First-principles data

Formula & Case & Method & Remark & Result \\
\hline
amorphous WO3 with 4.1 OH per nm² (a model of tungsten's native oxide) & reaction O-H* + Mo(NMe2)4 → O-Mo(NMe2)3* + HNMe2 (Mo(NMe2)4 = tetrakis(dimethylamido)molybdenum), 1.46 nm² cell, gas at 10 Pa & transition-state theory on optB88-vdW//r2SCAN+rVV10 & r2SCAN+rVV10 missed its lab check on sticking probabilities; a lower path may exist; one patch of a glass that a learned potential made & log10 of the net turnover frequency in s⁻¹ at 150 °C, neglecting competing reactions 4.2; log10 of the net turnover frequency in s⁻¹ at 250 °C, neglecting competing reactions 4.1; log10 of the net turnover frequency in s⁻¹ at 350 °C, neglecting competing reactions 4.1; log10 of the net turnover frequency in s⁻¹ at 450 °C, neglecting competing reactions 4.1 \\
clean W(110) surface & MoCl5 adsorbed on a full inhibitor layer of acetone (bound by acetone → C3H5O* + ½ H2; 4.7 per nm²), less one molecule per cell,, surface cell area 1.48 nm² & optB88-vdW//r2SCAN+rVV10 & not checked against measurements; the inhibitors move aside, over an unknown barrier & adsorption energy for molecular (undissociated) adsorption, negative if favorable -2.75 eV \\
dehydrated a-SiO$_{2}$ (1.4 free OH nm⁻², strained and exposed Si) & reaction [C2H6N]* + Ru(EtCp)2 → EtCp* + [C2H6N]Ru(EtCp) (Ru(EtCp)2 = bis(ethylcyclopentadienyl)ruthenium) at a full inhibitor layer of (dimethylamino)trimethylsilane (bound by SiMe3(NMe2) → SiC3H9* + C2H6N*; 0.7 per nm²), surface cell area 1.45 nm² & ωB97M-V//r2SCAN+rVV10 & not checked against measurements; a higher saddle may lie on the way; from a constrained structure, not a true saddle; one patch of a glass that a learned potential made; the slab has a lower form & energy of the transition state with respect to the separated reactants 3.52 eV; activation energy E$_{a}$ referenced to the adsorbed state 4.66 eV \\
amorphous HfO$_{2}$ with 6.7 OH/nm² & ZrCl4 adsorbed on a full inhibitor layer of butanethiol (bound by BuSH + OH* → C4H9S* + H2O; 3.3 per nm²), less one molecule per cell,, at a gas pressure of 10 Pa, in a 1.19 nm² simulation cell & transition-state theory on ωB97M-V//r2SCAN+rVV10 & not checked against measurements; one patch of a glass that a learned potential made; with estimated vibrations & log10 of the equilibrium fractional coverage of the molecular (non-dissociated) precursor state at 250 °C, ignoring its reactions 0.0 \\
hydroxylated ZrO$_{2}$($\bar{1}$11) in the monoclinic phase, with 4.5 bridging OH/nm² & reaction O-H* + MoCl5 → O-MoCl4* + HCl at a full inhibitor layer of trimethoxy(propyl)silane (bound by Si(nPr)(OMe)3 + H* → SiC5H13O2* + CH4O; 2.3 per nm²), less one molecule per cell,, surface cell area 1.33 nm² & HSE06-D3(BJ)//r2SCAN+rVV10 & not checked against measurements; other bonds change too & energy of the transition state with respect to the separated reactants -2.83 eV; transition-state destabilization by the inhibitor (positive if raised), inhibited minus uninhibited surface at their respective best sites -0.39 eV; energy change of reaction from isolated reactants to adsorbed products -3.17 eV; ΔE$_{r}$ for non-interacting reactants going to non-interacting products -3.02 eV \\
O-terminated TiN(111) with 1 ML O on the sites of the next N layer and H on 1/3 of the O atoms & reaction O-H* + Hf(NMe2)4 → O-Hf(NMe2)3* + HNMe2 (Hf(NMe2)4 = tetrakis(dimethylamido)hafnium) at a full inhibitor layer of 3-hexyne (bound by hexyne + H* → C6H11*; 3.1 per nm²), at a gas pressure of 10 Pa, in a 1.62 nm² simulation cell & transition-state theory on rev-vdW-DF2//r2SCAN+rVV10 & not checked against measurements; from a constrained structure, not a true saddle; with estimated vibrations & Arrhenius activation energy referenced to the adsorbed state at 250 °C 6.01 eV; decadic logarithm of the rate coefficient in s⁻¹ for reaction out of the adsorbed state at 250 °C -48.0; log10 of the reaction probability per impingement at T = 250 °C -62.3 \\
bare C54-TiSi$_{2}$(001) slab & reaction Ru(C6H6)(chd) → C12H13Ru* + H* (by C-H scission; Ru(C6H6)(chd) = (benzene)(1,3-cyclohexadiene)ruthenium), surface cell area 1.57 nm² & r2SCAN+rVV10 & the slab has a lower form & d$_{TS}$(C–H) of the bond cleaved in the reaction 1.69 angstrom; lower limit of the transition-state imaginary frequency 435 1/cm; ΔE$_{ZPE}$ of the transition state with respect to the isolated reactants -0.18 eV \\
clean distorted cubic-phase TaN(100) & dicarbonyl(cyclopentadienyl)(ethyl)ruthenium adsorbed, at a gas pressure of 10 Pa, in a 1.54 nm² simulation cell & transition-state theory on rev-vdW-DF2//r2SCAN+rVV10 & not checked against measurements; a structure isn't fully relaxed; its electronic state is in doubt; the ideal slab's distortion is peculiar to this cell & log10 of the equilibrium fractional coverage of the molecular (non-dissociated) precursor state at 250 °C, ignoring its reactions 0.0 \\
clean Cu(111) surface & reaction Ru(tmm)(CO)3 → Ru(tmm)(CO)2* + CO* (Ru(tmm)(CO)3 = tricarbonyl(trimethylenemethane)ruthenium) at a full inhibitor layer of 1-hexyne (bound by BuCCH → C6H9* + ½ H2; 6.1 per nm²), at a gas pressure of 10 Pa, in a 1.48 nm² simulation cell & transition-state theory on optB88-vdW//r2SCAN+rVV10 & not checked against measurements; a surface atom is drawn up, over an unknown barrier; from a constrained structure, not a true saddle; its electronic state is in doubt; with estimated vibrations & decadic logarithm of the rate coefficient in s⁻¹ for reaction out of the adsorbed state at 250 °C -18.5; log10 of the reaction probability per impingement at T = 250 °C -33.5 \\
clean Ru(0001) surface & tris(tert-butoxy)(hydroxy)silane adsorbed on a full inhibitor layer of (dimethylamino)trimethylsilane (bound by SiMe3(NMe2) → SiC5H14N* + ½ H2; 1.9 per nm²), less one molecule per cell,, surface cell area 1.57 nm² & optB88-vdW//r2SCAN+rVV10 & not checked against measurements & adsorption energy for molecular (undissociated) adsorption, negative if favorable -1.43 eV \\
amorphous MoO3 with 4.1 OH per nm² (a model of molybdenum's native oxide) & HfCl4 adsorbed on a full inhibitor layer of pyridine (bound by pyridine → C5H4N* + H*; 2.0 per nm²), 1.46 nm² cell & transition-state theory on HSE06-D3(BJ)//r2SCAN+rVV10 & not checked against measurements; its electronic state is in doubt; one patch of a glass that a learned potential made; with estimated vibrations & activation energy for molecular desorption from the Arrhenius equation at 250 °C 2.21 eV; log10 of the molecular desorption rate constant in s⁻¹ at 150 °C -8.5; log10 of the molecular desorption rate constant in s⁻¹ at 250 °C -3.5; log10 of the molecular desorption rate constant in s⁻¹ at 350 °C -0.1 \\
amorphous Al$_{2}$O$_{3}$ with 7.2 OH/nm² & reaction O-H* + MoO2Cl2 → O-MoO2Cl* + HCl at a full inhibitor layer of acetylacetone (enol) (bound by Hacac + OH* → C5H7O2* + H2O; 3.6 per nm²), less one molecule per cell,, at a gas pressure of 10 Pa, in a 1.11 nm² simulation cell & transition-state theory on HSE06-D3(BJ)//r2SCAN+rVV10 & not checked against measurements; from a constrained structure, not a true saddle; one patch of a glass that a learned potential made; the slab has a lower form; the top may be a constrained point on the way into the layer; with estimated vibrations & log10 of the net turnover frequency in s⁻¹ at 250 °C, neglecting competing reactions 0.2; log10 of the net turnover frequency in s⁻¹ at 400 °C, neglecting competing reactions -0.1; log10 of the net turnover frequency in s⁻¹ at 550 °C, neglecting competing reactions -0.3 \\
bare NiAl(110) & inhibitor layer of butanethiol (bound by BuSH → C4H9S* + ½ H2), 0.92 nm² cell, 1.1 molecules per nm² & r2SCAN+rVV10 & - & mean surface-adsorbate S-Ni bond length 2.21 angstrom; mean surface-adsorbate S-Al bond length 2.45 angstrom; average Bader charge on each molecule's largest adsorbed fragment -0.81 e; shift in the slab cell's dipole moment on inhibitor coverage, relative to the uninhibited surface (positive end towards vacuum counted as positive) 0.52 e Å \\
Si(100) (2×1) reconstructed surface with every dimer atom capped by one H & H2O adsorbed on a full inhibitor layer of butylphosphonic acid (bound by BuPO3H2 + H* → PC4H10O3* + H2; 5.1 per nm²), surface cell area 1.18 nm² & rev-vdW-DF2//r2SCAN+rVV10 & r2SCAN+rVV10 missed its lab check on layers' densities and losses & adsorption energy for molecular (undissociated) adsorption, negative if favorable -0.36 eV \\
clean Mo(110) surface & Mo(CO)6 adsorbed on a full inhibitor layer of butyltrihydroxysilane (bound by Si(nBu)(OH)3 → SiC4H11O3* + ½ H2; 5.2 per nm²), surface cell area 1.54 nm² & optB88-vdW//r2SCAN+rVV10 & not checked against measurements; the reference layer relaxed to a lower form & adsorption energy for molecular (undissociated) adsorption, negative if favorable -0.54 eV \\
(0001)-oriented wurtzite ZnO with a hydroxyl-terminated surface carrying 5.6 bridged OH groups/nm² & reaction HfCl4 → HfCl3* + Cl* at a full inhibitor layer of butanethiol (bound by BuSH + OH* → C4H9S* + H2O; 5.5 per nm²), surface cell area 1.44 nm² & HSE06-D3(BJ)//r2SCAN+rVV10 & not checked against measurements; a higher saddle may lie on the way; an unconfirmed saddle; other bonds change too; the polar slab has an unscreened field & energy of the transition state with respect to the separated reactants 1.69 eV; activation energy E$_{a}$ referenced to the adsorbed state 2.09 eV \\
hydroxylated (0001) surface of hexagonal La$_{2}$O$_{3}$ with 10.0 OH groups per nm² & reaction Ru(tmm)(CO)3 → Ru(tmm)(CO)2* + CO (Ru(tmm)(CO)3 = tricarbonyl(trimethylenemethane)ruthenium), at a gas pressure of 10 Pa, in a 1.20 nm² simulation cell & transition-state theory on HSE06-D3(BJ)//r2SCAN+rVV10 & r2SCAN+rVV10 missed its lab check on sticking probabilities; a lower path may exist; includes a rearrangement of the surface; other bonds change too; the slab has a lower form; the surface has many forms, and lower ones may exist; with estimated vibrations & decadic logarithm of the rate coefficient in s⁻¹ for reaction out of the adsorbed state at 250 °C -3.1 \\
β-Si3N4(0001) with 6.0 OH and 6.0 NH per nm², carrying the product of O-H* + Ru(cymene)(chd) → O-Ru(cymene)(chd·H)* & reaction Ru(cymene)(chd·H)* + H2 → Ru(chd·H)(H2)* + cymene, surface cell area 1.50 nm² & r2SCAN+rVV10 & not checked against measurements; the slab has a lower form & ΔE$_{r}$ for non-interacting reactants going to non-interacting products 1.07 eV \\
bare CoSi2(111), ending in a Si-Co-Si trilayer & tetrakis(dimethylamido)hafnium adsorbed on a full inhibitor layer of (dimethylamino)trimethylsilane (bound by SiMe3(NMe2) → SiC5H14N* + H*; 2.7 per nm²), less one molecule per cell,, 1.10 nm² cell & transition-state theory on r2SCAN+rVV10 & not checked against measurements; with estimated vibrations & activation energy for molecular desorption from the Arrhenius equation at 250 °C 1.06 eV; lg(A/s⁻¹) for desorption of the undissociated molecule, T = 250 °C 19.1; log10 of the molecular desorption rate constant in s⁻¹ at 150 °C 6.5; log10 of the molecular desorption rate constant in s⁻¹ at 250 °C 8.9; log10 of the molecular desorption rate constant in s⁻¹ at 350 °C 10.5 \\
bare Rh(111) & reaction HfCl4 → HfCl4* (between the inhibitors) at a full inhibitor layer of (dimethylamino)trimethylsilane (bound by SiMe3(NMe2) → SiC5H14N* + ½ H2; 2.0 per nm²), 0.99 nm² cell, gas at 10 Pa & transition-state theory on optB88-vdW//r2SCAN+rVV10 & not checked against measurements; from a constrained structure, not a true saddle; its electronic state is in doubt; r2SCAN+rVV10's magnetism here may be an artefact; the inhibitors move aside, over an unknown barrier; the top may be a constrained point on the way into the layer; with estimated vibrations & Arrhenius activation energy referenced to the adsorbed state at 250 °C 0.79 eV; decadic logarithm of the rate coefficient in s⁻¹ for reaction out of the adsorbed state at 250 °C 4.9; base-10 logarithm of the reverse rate coefficient in s⁻¹ at 250 °C -0.2; log10 of the reaction probability per impingement at T = 250 °C -4.6 \\
amorphous TiO2 with 4.1 OH per nm², carrying the product of O-H* + Ru(acac)3 → O-Ru(acac)2* + Hacac & H2 adsorbed, surface cell area 1.46 nm² & HSE06-D3(BJ)//r2SCAN+rVV10 & not checked against measurements; one patch of a glass that a learned potential made; the precursor's own reaction is doubtful & adsorption energy for molecular (undissociated) adsorption, negative if favorable -0.14 eV \\